First-principles data

With DFT (r2SCAN), we obtain for YSi5 (space group P-4m2) an E_form of -0.09 eV per atom.

Calculations on zinc-blende HgSe (space group F-43m) with r2SCAN+rVV10 yield an E_form of -0.23 eV per atom. When it is measured, the formation enthalpy is -43.3 kJ/mol, or -0.224 eV/atom.

Calculations on Pd5As3 (space group #6) with r2SCAN+rVV10 yield an E_form of -0.32 eV per atom.

With r2SCAN+U, we obtain for ZnFeO2 (space group #29) an E_form of -1.53 eV per atom.

With r2SCAN+U, we obtain for MgMn2MoO6 (space group P1) an E_form of -2.21 eV per atom.

Calculations on VWSi2 (space group #10) with DFT (r2SCAN) yield an E_form of -0.38 eV per atom.

Calculations on BaCoInO4 (space group #15) with r2SCAN+U yield an E_form of -1.97 eV per atom.

With DFT (r2SCAN), we obtain for CoVWN4 (space group #10) an E_form of -0.24 eV per atom.